{"compound": "monoclinic HfO2", "space_group": "P21/c", "system": "Mg on Hf's site next to interstitial Cu, charge 0, spin 1/2, about C1 symmetry, nucleus: Hf with 7 O at 2.07 to 2.22 Å and 1 Cu at 2.65 Å, 2.65 Å from the atom with the most spin", "method": "hybrid DFT (HSE06)", "remark": "hardly checked against measurements for such a metal; the isotropic part lacks core polarization", "isotropic hyperfine coupling constant of ¹⁷⁷Hf [MHz]": -4.38, "dipolar ¹⁷⁷Hf hyperfine coupling constant T (A∥ = a_iso + 2T) [MHz]": -0.23}